DFT results

| compound | case | theory | Bader charge of W (ground state) [e] | Bader charge of W (with the core hole, counting its charge) [e] |
|---|---|---|---|---|
| adsorbate-free W(110) | surface W atom (bonded to 10 W, and to F of the adsorbate; 0.1 Å above the adsorbate-free surface's top heavy atom; one of 2 alike) beside adsorbed atomic F, surface coverage 0.88 nm⁻² | r²SCAN on r²SCAN+rVV10 geometries | 0.24 | -0.30 |